Simulation summary

formula; symmetry; theory; volume [Å³ per atom]
triclinic ordered Sn₀.₂₅Ge₀.₇₅S₀.₂₅Te₀.₅Se₀.₂₅; P1; SG4; 24.2